Computed values

formula; symmetry; method; heat of formation [eV/atom]
CuSnP2; I-42d; LDA; -0.02
ordered Mo0.4W0.6N; P-6m2; SCAN; -0.23